Calculated properties

| crystal | symmetry | case | theory | remark | result |
|---|---|---|---|---|---|
| Y6ZnTe3S2 | C2/m | P substituting for Te (site 1 of 2), 1 in 9 | DFT-PBEsol | - | substitution energy -0.3 eV |
| YGaAl2 | P4/mmm | - | r2SCAN+rVV10 | - | density of states within about 0.4 eV of the Fermi level 0.311 states/eV per atom |
| La3Pd | - | (100) slab, about 7 Å thick, with yttrium in place of the outermost lanthanum | BEEF-vdW | - | density of states within about 0.2 eV of the Fermi level 1.279 states/eV per atom |
| CeGa2 | P6/mmm | (11-20) face, slab thickness = 6.3 Å | DFT-PBEsol | - | mean distance to the nearest neighbour 2.716 Å; distance between the film's outermost nuclei 4.439 Å; shortest distance between two atoms 2.474 Å |
| Cd6S5Se | P2/m | P replacing S (site 3 of 3), on 1 of 10 sublattice sites | DFT-r2SCAN | - | calculated gap between filled and empty levels 0.000 eV |
| BaSrCdAs2 | Cmc21 | - | DFT-HSE06 | - | calculated band gap 1.2 eV |
| Sr2NiSbO6 | Fm-3m | - | PET-OMAD-S (machine-learned potential) | - | shear modulus (Hill average) 86.12 GPa; Young's modulus (Hill average) 217.8 GPa; elastic constant C11 276.1 GPa; elastic constant C12 92.78 GPa; elastic constant C44 82.61 GPa; highest zone-centre vibration of the computed cell 680.0 cm⁻¹ |
| Pt5S4Se6 | P-3m1 | neutral vacant Se site (site 3 of 3), simulation box of 60 atoms | r2SCAN+D3(BJ) | - | mean outward shift of the defect site's first shell of neighbours 0.061 Å; largest shift of a host atom 0.149 Å |
| FeZrBr6 | C2/m | - | rVV10 | - | largest spin moment on one atom 3.463 μB |
| Hf5Ge3 | P63/mcm | Ag replacing Hf (8-fold site), on 1 of 20 sublattice sites | PET-OMat-S (machine-learned potential) | - | substitution energy 1.7 eV |
| SrCo2GeN | Cmcm | (100) surface, 7.8 Å film | DFT-PBEsol | - | density of states within about 0.2 eV of the Fermi level 0.799 states/eV per atom |
| W3Mo3Cr2N8 | P3m1 | Sn substituting for Mo (site 2 of 3), 16.7% Sn | DFT-r2SCAN | doubtful: the cell isn't fully relaxed | density of states within about 0.4 eV of the Fermi level 0.449 states/eV per atom |
| WIr8 | I4/mmm | (0 0 1) face, slab thickness = 7.7 Å | DFT-r2SCAN | - | mean distance to the nearest neighbour 2.612 Å; distance between the film's outermost nuclei 5.622 Å; shortest distance between two atoms 2.587 Å |
| RuIr3 | P63/mmc | Co replacing Ir, on 1 of 18 sublattice sites | DFT-PBEsol | - | density of states within about 0.4 eV of the Fermi level 1.097 states/eV per atom; spin polarisation near the Fermi level 0.91 %; net spin moment of the cell 1.929 μB; largest spin moment on one atom 1.385 μB |
| Y5P4Sb | R-3m | Si replacing P (site 1 of 2), on 1 of 12 sublattice sites | r2SCAN+SOC | - | density of states within about 0.4 eV of the Fermi level 0.185 states/eV per atom |
| Cu3AsS4 | I-42m | - | r2SCAN+D4 | - | density of states within about 0.4 eV of the Fermi level 0.165 states/eV per atom |
| Mg5AgSn4 | P4/mmm | (1 1 0) face, slab thickness = 4.7 Å | DFT-r2SCAN | doubtful | density of states within about 0.2 eV of the Fermi level 0.288 states/eV per atom |
| PtPd6Au | P4/mmm | - | DFT-PBEsol | - | density of states within about 0.4 eV of the Fermi level 1.561 states/eV per atom |
| In3GaAl4N6P2 | Cm | - | PET-OMAD-S (machine-learned potential) | - | energy of formation -0.5 eV/atom |
| IrNi4Zn5 | P4/mmm | - | DFT-PBEsol | without LO-TO splitting | top optical phonon 250 cm-1 |
| Pd2Ge | P31m | Sb replacing Ge (site 2 of 2), on 1 of 9 sublattice sites | GAM | - | density of states within about 0.4 eV of the Fermi level 0.213 states/eV per atom |
| PtCoO2 | R-3m | Ni replacing Co, with 25% nickel | DFT-PBEsol | - | spin polarisation near the Fermi level 35.58 %; net spin moment of the cell 1.319 μB; largest spin moment on one atom 0.922 μB |
| Ti3Fe8Al | P3m1 | neutral vacant Fe site (site 1 of 4), 36-atom simulation cell, with respect to the elemental phases | DFT-r2SCAN | doubtful | defect formation energy 2.1 eV |
| Pt2Cu | I4/mmm | (0 0 1) face, slab thickness = 11.2 Å | LDA+SOC | - | surface energy 2.4 J/m2 |